First-principles data

BaCuAs [P6₃/mmc, no. 194], neutral point defect V_{Cu}, 24-atom cell, μ_i = μ_i(pure element) by DFT-PBEsol => formation energy 0.5 eV
Sc₄Al₃N₇ [Cm, no. 8], neutral point defect V_{N} (site 5 of 7), 42-atom cell, μ_i = μ_i(pure element) by optB88-vdW (remark: doubtful: it includes the strain energy of another functional's geometry) => formation energy 4.1 eV
Li₄Ca₃Si₂N₆ [C2/m, no. 12], neutral point defect V_{Ca} (12-fold site), 30-atom cell, μ_i = μ_i(pure element) by DFT-HSE06 (remark: doubtful: it includes the strain energy of another functional's geometry) => formation energy 5.1 eV
Ag₁₅InSn₄ [P4/mmm, no. 123], neutral point defect In_{Ag} (site 3 of 6), 40-atom cell, μ_i = μ_i(pure element) by DFT-r2SCAN (remark: doubtful) => formation energy 0.1 eV